First-principles data

FePt₃B₂ (space group Fmm2) / PBEsol+DMFT / largest long-lived d-shell local moment in the paramagnetic state 2.225 μB / largest equal-time local magnetic moment of any d shell 2.555 μB
NiPd₃O₄ (space group Fmmm) / PBEsol+DMFT / largest long-lived d-shell local moment in the paramagnetic state 1.796 μB / largest equal-time local magnetic moment of any d shell 1.872 μB
Mn2CoGa (space group P4mm), on the lattice of Mn2CoAl / PBEsol+DMFT / largest long-lived d-shell local moment in the paramagnetic state 3.411 μB / largest equal-time local magnetic moment of any d shell 3.604 μB
Ti2Pt2SnSi (space group P-4m2) / PBEsol+DMFT / largest long-lived d-shell local moment in the paramagnetic state 0.048 μB / largest equal-time local magnetic moment of any d shell 1.603 μB
Hf3ZrV4Sn4 (space group Amm2) / PBEsol+DMFT / largest long-lived d-shell local moment in the paramagnetic state 0.371 μB / largest equal-time local magnetic moment of any d shell 1.967 μB / quasiparticle mass enhancement factor m*/mb 1.317
YMn₂Ga₂ (space group I4/mmm) / PBEsol+DMFT (remark: not the ground state) / largest long-lived d-shell local moment in the paramagnetic state 3.426 μB / largest equal-time local magnetic moment of any d shell 3.607 μB
Hf2MoIn (space group P4/mmm) / PBEsol+DMFT / largest long-lived d-shell local moment in the paramagnetic state 0.081 μB / largest equal-time local magnetic moment of any d shell 1.679 μB / quasiparticle mass enhancement factor m*/mb 1.043
TaPd (space group P4/nmm) / PBEsol+DMFT / largest long-lived d-shell local moment in the paramagnetic state 0.015 μB / largest equal-time local magnetic moment of any d shell 0.821 μB / quasiparticle mass enhancement factor m*/mb 1.008
Na2NiZnO4 (space group P2/m) / PBEsol+DMFT / largest long-lived d-shell local moment in the paramagnetic state 0.301 μB / largest equal-time local magnetic moment of any d shell 1.220 μB / quasiparticle mass enhancement factor m*/mb 1.245
TiMo2CN2 (space group P3m1) / PBEsol+DMFT / largest long-lived d-shell local moment in the paramagnetic state 0.166 μB / largest equal-time local magnetic moment of any d shell 1.688 μB / quasiparticle mass enhancement factor m*/mb 1.159
TiIrCuAl6 (space group P4mm) / PBEsol+DMFT / largest long-lived d-shell local moment in the paramagnetic state 0.202 μB / largest equal-time local magnetic moment of any d shell 1.697 μB / quasiparticle mass enhancement factor m*/mb 1.096
Hf2TiSiC4 (space group P3m1), at 8 GPa / PBEsol+DMFT / largest long-lived d-shell local moment in the paramagnetic state 0.000 μB / largest equal-time local magnetic moment of any d shell 1.468 μB
CoTeI (space group Pmmn) / PBEsol+DMFT / largest long-lived d-shell local moment in the paramagnetic state 0.204 μB / largest equal-time local magnetic moment of any d shell 1.357 μB / quasiparticle mass enhancement factor m*/mb 1.534
Ta₂IrCo₃ (space group R3̄m) / PBEsol+DMFT / largest long-lived d-shell local moment in the paramagnetic state 0.414 μB / largest equal-time local magnetic moment of any d shell 1.518 μB / quasiparticle mass enhancement factor m*/mb 1.486
FePd2Pt (space group P4/mmm) / PBEsol+DMFT / largest long-lived d-shell local moment in the paramagnetic state 2.961 μB / largest equal-time local magnetic moment of any d shell 3.083 μB
Zr₂NbRuN₄ (space group Pmm2) / PBEsol+DMFT / largest long-lived d-shell local moment in the paramagnetic state 0.168 μB / largest equal-time local magnetic moment of any d shell 1.558 μB / quasiparticle mass enhancement factor m*/mb 1.111
ScNbCo₄ (space group F4̄3m), biaxially strained by -1% in the (110) plane / PBEsol+DMFT / largest long-lived d-shell local moment in the paramagnetic state 0.227 μB / largest equal-time local magnetic moment of any d shell 1.769 μB / quasiparticle mass enhancement factor m*/mb 1.421
rock salt titanium monocarbide, uniaxial strain ∥ [110]: +1% / PBEsol+DMFT / largest long-lived d-shell local moment in the paramagnetic state 0.000 μB / largest equal-time local magnetic moment of any d shell 1.484 μB / quasiparticle mass enhancement factor m*/mb 1.038
LiNbOsPb (space group F4̄3m) / PBEsol+DMFT / largest long-lived d-shell local moment in the paramagnetic state 0.000 μB / largest equal-time local magnetic moment of any d shell 1.696 μB
WMo₂Co₂ (space group I4mm) / PBEsol+DMFT / largest long-lived d-shell local moment in the paramagnetic state 0.665 μB / largest equal-time local magnetic moment of any d shell 1.771 μB / quasiparticle mass enhancement factor m*/mb 1.885
HfCo4Pt (space group F-43m) / PBEsol+DMFT / largest long-lived d-shell local moment in the paramagnetic state 0.727 μB / largest equal-time local magnetic moment of any d shell 1.573 μB / quasiparticle mass enhancement factor m*/mb 2.075
Ti₃C (space group R3̄c) / PBEsol+DMFT / largest long-lived d-shell local moment in the paramagnetic state 0.128 μB / largest equal-time local magnetic moment of any d shell 1.609 μB / quasiparticle mass enhancement factor m*/mb 1.208
ZrRhPdAu (space group Pmmm), uniaxial strain ∥ [010]: -1.6% / PBEsol+DMFT / largest long-lived d-shell local moment in the paramagnetic state 0.013 μB / largest equal-time local magnetic moment of any d shell 1.175 μB / quasiparticle mass enhancement factor m*/mb 1.017
TiTaZnC (space group R3m) / PBEsol+DMFT / largest long-lived d-shell local moment in the paramagnetic state 0.127 μB / largest equal-time local magnetic moment of any d shell 1.584 μB / quasiparticle mass enhancement factor m*/mb 1.075